LuGaO3 (Cm) by SevenNet-0 (machine-learned potential) => atomic volume 16.9 Å³ per atom
tungsten molybdenum oxide WMoO₆ (P4/mmm), at a pressure of 8 GPa by AM05+U => atomic volume 13.3 Å³ per atom